First-principles data

We ran r2SCAN on the (100) surface of SrRu2As2 in I4/mmm (4.2 Å film) and found that its surface energy per unit area is 1.4 J/m². We ran BLYP on the (112̄0) surface of ordered Mg₀.₅Zn₀.₅O in #156 (9.8-Å-thick slab) (remark: doubtful: it includes the strain energy of another functional's geometry) and found that its surface energy per unit area is 1.0 J/m².